Calculated properties

r2SCAN+rVV10 on rescaled PBEsol geometries predicts that adsorbed atomic N on the (111) surface of Ir in Fm-3m (unreconstructed, with the B step (close-packed, with a triangular microfacet), on the vicinal (332) surface with terraces 12.5 Å wide, one N per 8.1 Å of step) (remark: this method missed its lab check) has a step binding energy (most stable step site vs. most stable terrace site, positive if the step is favored) of 0.43 eV, a change in step formation energy per unit length when N moves from a terrace site to a step site of -52 meV/Å, a log₁₀(θ_step/θ_terrace) for the most favorable step and terrace sites in the dilute Boltzmann limit at 25 °C of 7.2, a log₁₀(θ_step/θ_terrace) for the most favorable step and terrace sites in the dilute Boltzmann limit at 200 °C of 4.5 and a log₁₀(θ_step/θ_terrace) for the most favorable step and terrace sites in the dilute Boltzmann limit at 400 °C of 3.2.

PBEsol gives the solute Au on the (111) surface of Cu in Fm-3m (unreconstructed, with the A step (close-packed, with a square microfacet), on the vicinal (557) surface with terraces 12.4 Å wide, one Au per 7.6 Å of step) (remark: the same calculation in r2SCAN+rVV10 missed its lab check; the binding is too near zero to tell its sign) a step binding energy (most stable step site vs. most stable terrace site, positive if the step is favored) of 0.02 eV, a change in step formation energy per unit length when Au moves from a terrace site to a step site of -2 meV/Å, a log₁₀(θ_step/θ_terrace) for the most favorable step and terrace sites in the dilute Boltzmann limit at 25 °C of 0.3, a log₁₀(θ_step/θ_terrace) for the most favorable step and terrace sites in the dilute Boltzmann limit at 200 °C of 0.2 and a log₁₀(θ_step/θ_terrace) for the most favorable step and terrace sites in the dilute Boltzmann limit at 400 °C of 0.1.

RPBE on rescaled PBEsol geometries gives the In impurity on the (111) surface of Co in Fm-3m, #225 (unreconstructed, with the B step (close-packed, with a triangular microfacet), on the vicinal (332) surface with terraces 11.3 Å wide, one In per 7.3 Å of step) (remark: the same calculation in r2SCAN+rVV10 missed its lab check) a step binding energy (most stable step site vs. most stable terrace site, positive if the step is favored) of 0.33 eV, a change in step formation energy per unit length when In moves from a terrace site to a step site of -43 meV/Å, a log₁₀(θ_step/θ_terrace) for the most favorable step and terrace sites in the dilute Boltzmann limit at 25 °C of 5.5, a log₁₀(θ_step/θ_terrace) for the most favorable step and terrace sites in the dilute Boltzmann limit at 200 °C of 3.5 and a log₁₀(θ_step/θ_terrace) for the most favorable step and terrace sites in the dilute Boltzmann limit at 400 °C of 2.5.

RPBE on rescaled PBEsol geometries predicts that adsorbed S* on the (0001) facet of Ru in P63/mmc, #194 (unreconstructed, with the B step (close-packed, with a triangular microfacet), on the vicinal (01-19) surface with terraces 10.5 Å wide on average, between A and B steps in turn, one S per 8.1 Å of step) (remark: the same calculation in r2SCAN+rVV10 missed its lab check) has a step binding energy (most stable step site vs. most stable terrace site, positive if the step is favored) of 0.12 eV, a change in step formation energy per unit length when S moves from a terrace site to a step site of -14 meV/Å, a log₁₀(θ_step/θ_terrace) for the most favorable step and terrace sites in the dilute Boltzmann limit at 25 °C of 1.9, a log₁₀(θ_step/θ_terrace) for the most favorable step and terrace sites in the dilute Boltzmann limit at 200 °C of 1.2 and a log₁₀(θ_step/θ_terrace) for the most favorable step and terrace sites in the dilute Boltzmann limit at 400 °C of 0.9.

LDA on rescaled PBEsol geometries predicts that the Fe impurity on the (111) surface of Pt in Fm-3m, #225 (unreconstructed, with the B step (close-packed, with a triangular microfacet), on the vicinal (332) surface with terraces 12.8 Å wide, one Fe per 8.3 Å of step) (remark: the same calculation in r2SCAN+rVV10 missed its lab check) has a step binding energy (most stable step site vs. most stable terrace site, positive if the step is favored) of 0.06 eV, a change in step formation energy per unit length when Fe moves from a terrace site to a step site of -8 meV/Å, a log₁₀(θ_step/θ_terrace) for the most favorable step and terrace sites in the dilute Boltzmann limit at 25 °C of 1.1, a log₁₀(θ_step/θ_terrace) for the most favorable step and terrace sites in the dilute Boltzmann limit at 200 °C of 0.7 and a log₁₀(θ_step/θ_terrace) for the most favorable step and terrace sites in the dilute Boltzmann limit at 400 °C of 0.5.